First-principles data

Compound; Method; Remark; Adatom–Cu bond length (shortest) at the most stable site [Å]; Elevation above the unadsorbed surface's outermost atom at the energetically lowest site [Å]; Bader charge in the ground-state adsorption site [e]; Adatom local spin magnetic moment, magnitude, by Hirshfeld analysis at the energetically most favourable site [μ_B]
single adatom of W on Cu(100) with one quarter of its top-layer sites taken by Ag; r2SCAN+rVV10; "the adatom is metastable, as it's lower once it enters or rearranges the surface; the added element's arrangement is assumed"; 2.46; 1.55; 0.26; 3.57